crystal  space group  case  functional  calculated smallest direct gap [eV]
potassium iridium selenide KIrSe2  R-3m, rhombohedral  (11-20)-oriented surface, 7.7 Å film  r²SCAN  0.632
Zn5S4Te  I-4  (100) surface, 13.0 Å film  HISS  3.134
Na3Ba3PBi2  P-62m, hexagonal  (10-10)-oriented surface, 14.5 Å film  HISS  0.879
tetragonal antiperovskite Li2HOCl  -  isolated sheet, 1 layer  LDA  3.525